| Crystal | Space group | Case | Method | Remark | Result |
|---|---|---|---|---|---|
| Al₂Ga₂PAs₃ | Fmm2 | - | DFT (PBEsol) | doubtful | static dielectric constant 13.0 |
| AlGa₃In₃Sb₇ | R3m | - | r2SCAN+D3(BJ)-ATM | - | volume 31.2 Å³ per atom |
| Ge₉Si₅ | R3m | - | PET-OMAD-S (machine-learned potential) | - | elastic constant C44 38.87 GPa; Poisson's ratio (Hill average) 0.247; Vickers hardness (empirical estimate) 6.619 GPa; longitudinal speed of sound in a polycrystal 5.479 km/s; transverse speed of sound in a polycrystal 3.174 km/s; elastic Debye temperature 376.3 K |
| ordered Ag₂Te₀.₅Se₀.₅ | P4mm | - | r2SCAN+rVV10 | doubtful: it includes the strain energy of another functional's geometry | formation energy -0.04 eV per atom |
| ordered InP₀.₅As₀.₅ | R3̄m | - | PET-OMat-S (machine-learned potential) | - | bulk modulus 48 GPa |
| TaNb6Au | Pm-3 | - | HSE06 hybrid DFT | - | volume 17.9 Å³ per atom |
| PtNaPS₄ | I4/mcm | - | r2SCAN+D3(BJ)-ATM | - | mean electronic relative permittivity 5.153; long-wavelength refractive index (mean over directions) 2.270 |
| GaZn₂AuLa | Imm2 | - | PET-OMat-S (machine-learned potential) | - | formation energy -0.52 eV per atom |
| AgCu | Amm2 | - | DFT (PBEsol) | - | lowest optical phonon at the zone centre (negative if imaginary) -68.44 cm⁻¹ |
| InTlBr₂Cl | P1 | - | r2SCAN meta-GGA | doubtful | hole mass (harmonic mean over directions) 0.893 m_e |
| Ba₂TeCl₂ | P3̄m1 | - | PET-OMat-S (machine-learned potential) | - | formation energy -2.36 eV per atom |
| TiWCAs | P63mc | - | HSE06 hybrid DFT | - | calculated band gap 0.00 eV |
| CaH₄O₂Br₂ | C2/m | - | evGW@r2SCAN | - | calculated smallest direct gap 8.913 eV |
| Rb3K3OSe2 | Fmm2 | - | DFT (PBEsol) | - | volume 30.6 Å³ per atom |
| HgCd₂MgTe₄ | P4̄2m | P = 4 GPa | DFT (PBEsol) | without LO-TO splitting | highest zone-center phonon frequency 284 cm⁻¹ |
| ZnCd₆S₇ | R3m | - | r2SCAN meta-GGA | - | lattice constant a 4.100 Å; lattice constant c 70.75 Å; density 4.663 g/cm³; mean distance to the nearest neighbour 2.497 Å |
| Co₂CdMgO₄ | R3m | - | SevenNet-l3i5 (machine-learned potential) | not the ground state; without LO-TO splitting | highest zone-center phonon frequency 560 cm⁻¹ |
| SnCu₂BeTe₄ | I4̄ | uniaxial [100] strain of -2.4%, laterally clamped | r2SCAN meta-GGA | - | mean distance to the nearest neighbour 2.517 Å; shortest distance from Sn to its first shell of neighbours 2.778 Å; longest distance from Sn to its first shell of neighbours 2.778 Å |
| Zn₄AgAu₂ | R3̄m | - | rev-vdW-DF2 | - | density of states within about 0.2 eV of the Fermi level 0.276 states/eV per atom |
| ZnHgCd₂Se₄ | P4̄m2 | - | DFT (PBEsol) | - | shear modulus (Hill average) 17.32 GPa; Young's modulus (Hill average) 46.99 GPa; elastic constant C11 82.43 GPa; elastic constant C12 32.60 GPa; elastic constant C13 48.25 GPa; elastic constant C33 69.76 GPa |
| 3R-TaS2 | R3m | -2% biaxial strain in the (0001) plane | rVV10 | - | lowest optical phonon at the zone centre (negative if imaginary) 223.4 cm⁻¹ |
| AlAgAu₂ | P4/mmm | - | DFT (PBEsol) | - | bulk modulus 141 GPa |
| AuPt₂La | C2/m | - | DFT (PBEsol) | - | volume 18.9 Å³ per atom |
| HfIr2Pt | Cmmm | - | TPSS | - | calculated band gap 0.00 eV |